First-principles data

wollastonite-type CaGeO3 by Boltzmann equation in r²SCAN -> off-diagonal share of the lattice thermal conductivity at 300 K from r2SCAN Boltzmann transport 21.44 %, ratio of largest to smallest principal lattice thermal conductivity at 300 K from the phonon Boltzmann equation at the r²SCAN level 1.37, smallest principal value of the lattice thermal conductivity tensor at 300 K from the Boltzmann transport equation with r²SCAN 2.25 W m-1 K-1, mean relative phonon linewidth at 300 K (BTE, r2SCAN) 3.94 %, r2SCAN direction-averaged lattice thermal conductivity κ_L at 300 K 2.7 W m-1 K-1